Simulation summary

r2SCAN meta-GGA gives CaOsRh2B2 [Cmmm, No. 65] a density of 9.65 g/cm³, an energy above competing phases of 71 meV/atom, a cohesive energy of 6.09 eV/atom and a states at Fermi level of 0.37 per eV per atom.
DFT (PBE) predicts that AgNbSe2 [P63/mmc, No. 194] has a theoretical band gap of 0.00 eV.